Al$_{2}$Pt$_{3}$Rh (space group Pmc2$_{1}$) / DFT-r2SCAN / energy of formation -0.9 eV per atom
beta-ZnP2 (space group P21/c) / DFT-r2SCAN / electron mass (at 2° from c) 0.17 m_e / electron mass (at 2° from the normal to the bc plane) 1.0 m_e / electron mass (along b) 1.2 m_e
AlZn$_{6}$Ag$_{2}$ (space group C2/c) / DFT-r2SCAN / field gradient Vzz (Ag) 4.32 ×10²¹ V/m² / field gradient's asymmetry (Ag) 0.70 / field gradient Vzz (Al) -0.37 ×10²¹ V/m² / field gradient's asymmetry (Al) 0.20 / quadrupole coupling size (Al) 1.32 MHz / highest NQR line (Al) 0.394 MHz
AgCoF3 (space group R-3c) / r2SCAN+U / electron density of states mass 0.48 m_e / effective density of conduction states at 300 K 8.3e+18 per cm³ / distance to the next conduction band of its spin 1.74 eV / hole mass 6.8 m_e / hole density of states mass 12 m_e / effective density of valence states at 300 K 1e+21 per cm³
Pd$_{2}$Ni$_{2}$TiZrHfAs$_{4}$ (space group Pm) / DFT-r2SCAN / mean Bader basin volume (Hf) 13.3 Å³ / mean Bader basin volume (Zr) 14.1 Å³ / mean Bader basin volume (Ti) 10.6 Å³ / mean Bader basin volume (Ni) 12.6 Å³ / mean Bader basin volume (Pd) 18.4 Å³ / mean Bader basin volume (As) 20.8 Å³
PtRh$_{3}$Y$_{2}$ (space group R$\bar{3}$m) / DFT-r2SCAN / states at the Fermi level per eV per atom of its element (Y 4d) 0.51 / states at the Fermi level per eV per atom of its element (Rh 4d) 0.65 / states at the Fermi level per eV per atom of its element (Pt 5d) 0.41
Sn2GeS4 (space group P21/m) / r2SCAN+rVV10 / nearest neighbours (Ge–S) 2.21 Å / nearest neighbours (Sn–S) 2.57 Å
CrSbO$_{4}$ (space group I$\bar{4}$m2) / DFT-HSE06 / calculated band gap 3.0 eV
MnTaSi (space group Pnma) / DFT-r2SCAN / magnetisation 0.58 T / spin polarisation at Fermi level -31 %
L12 Pb$_{3}$Pu / DFT-r2SCAN / interband ε2 (0.5 eV) 80 / interband ε2 (0.75 eV) 77 / interband ε2 (1 eV) 67 / interband ε2 (1.25 eV) 56 / interband ε2 (1.5 eV) 46 / interband ε2 (2 eV) 28
CrHgCl$_{3}$ (space group R$\bar{3}$) / r2SCAN+U+rVV10 / electrons per atom (filled shells, Hg 5d) 10 / band centre from the Fermi level (filled shells, Hg 5d) -5.63 eV / electrons per atom (filled shells, Cr 3d) 4.4 / band centre from the Fermi level (filled shells, Cr 3d) -4.76 eV / electrons per atom (filled shells, Cl 3p) 5.4 / band centre from the Fermi level (filled shells, Cl 3p) -4.99 eV
C$_{16}$H$_{15}$BrN$_{2}$S$_{2}$ (space group P$\bar{1}$) / DFT-HSE06 / calculated band gap 3.6 eV